NH3* + F* → NH2* + HF* on Ru(0001) | rev-vdW-DF2 (remark: this method missed its lab check; a lower minimum lies just before the saddle) | activation barrier from the separately adsorbed reactants: 0.82 eV
protonation of adsorbed acac by H2O* to form Hacac* and OH* on Mo(111), Hacac: acetylacetone (enol), acac: acetylacetonate | rev-vdW-DF2 (remark: this method missed its lab check) | activation barrier from the separately adsorbed reactants: 0.15 eV